crystal, system, theory, remark, ETS − E(gas-phase reactant) [eV]
the reaction Mo(N(CH3)2)4* → Mo(N(CH3)2)3* + N(CH3)2* on Mo(110) precovered with 5.7 CH3 per nm², 1.75 nm² cell, optB88-vdW//rev-vdW-DF2, the same calculation in rev-vdW-DF2 missed its lab check on clean surfaces' barriers; any barrier to entering the layer is left out, -0.38